Simulation summary

Formula	System	Functional	Remark	Relative energy with respect to AbC AbC stacking [meV per unit cell]	Interlayer distance between facing atomic planes [angstrom]
parallel CdCl2 on HfSe2 bilayer at the 50% point between AbC AbC and AbC BcA stacking	sites lettered from the bottom, anions in capitals, strained to a common lattice	optB86b-vdW	not checked against measurements; sensitive to the choice of valence shells	17.61	3.181